First-principles data

ordered Sn<sub>0.5</sub>Ge<sub>0.25</sub>Si<sub>0.25</sub> (space group #5) (uniaxial strain ∥ [100]: +1.2%) was studied in GFN1-xTB (tight binding) (remark: without LO-TO splitting), where its highest zone-center phonon frequency equals 450 cm-1.